## AgMg2InSe4 in Cm
HSE06 results
theoretical electronic band gap: 1.16 eV

## Cd$_{2}$ZnSe$_{2}$S in Imm2
r2SCAN+rVV10 results
shear modulus G: 19 GPa
Young's modulus: 52 GPa